First-principles data

Ga3ZnSr2 in Cm, #8; r2SCAN meta-GGA; mean net atomic charge of Sr from Bader analysis 1.31 e; mean net atomic charge of Zn from Bader analysis -0.47 e; mean net atomic charge of Ga from Bader analysis -0.71 e
LuPtIn in P-62m; r2SCAN meta-GGA; wavelength of the reflectance dip 670 nm; dip reflectivity R_dip 44 %
Ba2FeWO6 in R-3m; r2SCAN+U; electron effective mass in the ab plane 2.6 m_e; electron effective mass me* along the c direction 23 m_e
BaPdH4 in Cmcm; r2SCAN meta-GGA; mean net atomic charge of Ba from Bader analysis 1.44 e; mean net atomic charge of Pd from Bader analysis 0.01 e; mean net atomic charge of H from Bader analysis -0.36 e
AgCuMgLa in F-43m, #216; r2SCAN meta-GGA; imaginary part of the interband dielectric function at 3 eV 9.2; imaginary part of the interband dielectric function at 5 eV 6.6
Cd2SnSiP4 in I-4; r2SCAN meta-GGA; bulk elastic modulus 73 GPa
Rh7La3As4 in C2/m, #12; r2SCAN meta-GGA; plasma energy ħω_p 2.36 eV; RMS Fermi velocity 2.47 ×10⁵ m/s; ρ·λ 23.5 ×10⁻¹⁶ Ω m²; lowest free-carrier plasma energy 2.17 eV; plasma frequency along the direction where it is highest 2.63 eV; resistivity scaling figure of merit ρλ for the best axis 18.7 ×10⁻¹⁶ Ω m²
C12H14CoN4O6S2 in P21/c; r2SCAN+rVV10; Co 3d orbital occupancy per atom 7.2; occupied Co 3d band centre relative to the VBM -1.93 eV; C 2p orbital occupancy per atom 2.4; occupied C 2p band centre relative to the VBM -5.83 eV; O 2p orbital occupancy per atom 4.7; occupied O 2p band centre relative to the VBM -5.40 eV